{"formula": "InBSF4", "sg": "F-43m", "xc": "PET-MAD-S 1.6 (machine-learned potential)", "remark": "without LO-TO splitting", "top zone-centre optical mode [cm⁻¹]": 1048}
{"formula": "Ga6Se5S", "sg": "Cm", "xc": "MACE-MPA-0+D3(BJ) (machine-learned potential)", "remark": "without LO-TO splitting", "top zone-centre optical mode [cm⁻¹]": 308}